First-principles data

| crystal | symmetry | method | remark | result |
|---|---|---|---|---|
| tetragonal Ba2Fe2OS2F2 | I4/mmm | hybrid DFT (HSE06) | with a line 94% as strong at 418 cm⁻¹ | HSE06 frequency of the strongest IR mode 178 cm-1 |
| tetragonal AgInGeS4 | I-4 | hybrid DFT (HSE06) | - | HSE06 frequency of the strongest IR mode 307 cm-1; maximum IR mode intensity calculated with HSE06 646 km/mol per formula unit; total IR intensity per unit volume (HSE06) 10.90 km/mol per Å³; HSE06-calculated ratio of the strongest infrared line's strength to the summed strength of all lines 34 %; ω_max(Γ) in HSE06 without LO-TO splitting 400 cm-1 |
| tetragonal NiSi3P4 | I-42m | hybrid DFT (HSE06) | - | HSE06 frequency of the strongest IR mode 517 cm-1; maximum IR mode intensity calculated with HSE06 939 km/mol per formula unit; total IR intensity per unit volume (HSE06) 17.68 km/mol per Å³; HSE06-calculated ratio of the strongest infrared line's strength to the summed strength of all lines 39 %; ω_max(Γ) in HSE06 without LO-TO splitting 524 cm-1 |